DFT results

Within r²SCAN, CrWF6 (R-3) is found to have a mass per unit volume of 5.73 g/cm³, a formation energy with respect to competing phases of 146 meV per atom and an energy of cohesion of 4.76 eV/atom. CsLiMgI4 (I222) was studied in HSE, where its calculated VBM–CBM gap equals 5.03 eV. Within r²SCAN, Rb2AgO2 (C2/m) (no spin) is found to have an E_form of -0.89 eV/atom. NaBaAu (P-62m) was studied in GGA-PBE, where its total magnetic moment per atom equals 0.00 μB/atom.